Simulation summary

## TaWSe₄ (No. 164)
PET-OMat-S (machine-learned potential) results
remark: doubtful: it includes the strain energy of another functional's geometry
formation energy: -0.66 eV/atom

## ordered Hf₀.₅Zr₀.₅C (No. 123), -1.2% uniaxial strain parallel to [001]
PBEsol results
lattice parameter a: 3.287 Å
length of lattice vector c: 4.583 Å
mass density: 9.853 g/cm3
nearest-neighbor distance averaged over all atoms: 2.291 Å
minimum first-shell distance around Zr: 2.291 Å
distance from Zr to its farthest first-shell neighbor: 2.324 Å

## silver selenide (Ag₂Se) (No. 225), (001)-plane biaxial strain: -1.2%
PBE results
remark: without LO-TO splitting
maximum zone-center phonon frequency (no LO-TO splitting): 72 cm⁻¹

## ordered In₀.₈Ga₀.₂P₀.₂Sb₀.₈ (No. 8)
PBE results
lattice parameter a: 15.04 Å
cell length b: 4.539 Å
length of lattice vector c: 11.10 Å
mass density: 5.289 g/cm3
nearest-neighbor distance averaged over all atoms: 2.688 Å
cell angle beta (conventional cell): 119.8 deg

## Hg₂CdMg₃Te₆ (No. 6)
PBE results
average Hg-site bond length (4 nearest neighbors): 2.869 Å

## NiCoSi₄ (No. 12), ε_biax = -4.5% in the (010) plane, all other strains zero
LDA results
density of electronic states g(E) within roughly 0.4 eV on either side of the Fermi level: 0.160 states/eV per atom
elastic strain energy: 80.19 meV/atom
average in-plane stress (σxx + σyy)/2 (tensile > 0): -26.13 GPa

## L12 Cu3Ag (Pm-3m), -1% biaxial strain in the (001) plane
EAM (force field) results
elastic strain energy: 1.125 meV/atom
average in-plane stress (σxx + σyy)/2 (tensile > 0): -1.398 GPa

## Sn3GeSi2N8 (Pm), +0.75% biaxial strain in the (100) plane
r2SCAN results
computed lowest direct bandgap: 1.689 eV